Computed values

crystal & symmetry & theory & result \\
\hline
BiIn2GaS6 & P21/m & r2SCAN and r2SCAN+rVV10 & electronic part of the relative permittivity (εel) 7.18; lattice contribution to the static dielectric constant 11.5; RI 2.68; birefringence Δn 0.242; R (below Eg) 0.208; electronic dipole polarizability 37.4 Å³ per formula unit \\
tetragonal CdZn3Se4 & P-4m2 & HSE06 & electronic part of the relative permittivity (εel) 6.08; RI 2.47; birefringence Δn 0.013; R (below Eg) 0.179; electronic dipole polarizability 28.6 Å³ per formula unit \\
dehydrated K-natrolite (K2Al2Si3O10) & - & HSE06 & electronic part of the relative permittivity (εel) 2.25; RI 1.50; birefringence Δn 0.015; R (below Eg) 0.040; electronic dipole polarizability 17.5 Å³ per formula unit \\
monoclinic BiAl(BO3)2 & C2 & HSE06 & electronic part of the relative permittivity (εel) 2.88; RI 1.70; birefringence Δn 0.141; R (below Eg) 0.067; electronic dipole polarizability 12.4 Å³ per formula unit \\
tetragonal KMnP & P4/nmm & HSE06 & electronic part of the relative permittivity (εel) 6.37; RI 2.52; birefringence Δn 0.438; R (below Eg) 0.187; electronic dipole polarizability 10.2 Å³ per formula unit \\
GaSiTe & R-3m & HSE06 & electronic part of the relative permittivity (εel) 8.97; RI 2.99; birefringence Δn 0.378; R (below Eg) 0.249; electronic dipole polarizability 13.8 Å³ per formula unit \\
BaPtGeO6 & P312 & HSE06 & electronic part of the relative permittivity (εel) 6.84; RI 2.61; birefringence Δn 0.896; R (below Eg) 0.200; electronic dipole polarizability 20.8 Å³ per formula unit \\
In2TeSe2 & I41md & r2SCAN and r2SCAN+rVV10 & electronic part of the relative permittivity (εel) 5.95; lattice contribution to the static dielectric constant 2.83; RI 2.44; birefringence Δn 0.081; R (below Eg) 0.175; electronic dipole polarizability 25.2 Å³ per formula unit \\